DFT results

tetragonal lutetium oxide bromide (LuOBr) (P4/nmm) | r²SCAN+rVV10 | shear modulus: 29.7 GPa | Young's modulus: 72.4 GPa | Poisson ratio: 0.22 | density: 7.74 g/cm³ | hydrostatic bulk modulus: 29.8 GPa | universal anisotropy index: 3.8
W3Ni3C (Fd-3m) | r²SCAN | shear modulus: 145 GPa | Young's modulus: 375 GPa | Poisson ratio: 0.30 | density: 14.7 g/cm³ | hydrostatic bulk modulus: 308 GPa | universal anisotropy index: 0.01
tetragonal intermetallic Ca2Cu3AuAl4 (P-4m2) | r²SCAN | shear modulus: 32.3 GPa | Young's modulus: 85.4 GPa | Poisson ratio: 0.32 | density: 5.22 g/cm³ | hydrostatic bulk modulus: 79.3 GPa | universal anisotropy index: 0.16
rhombohedral SrMn(SeO4)2 (R-3) | r²SCAN+U | shear modulus: 28.6 GPa | Young's modulus: 73.5 GPa | Poisson ratio: 0.29 | density: 4.48 g/cm³ | hydrostatic bulk modulus: 56.0 GPa | universal anisotropy index: 0.74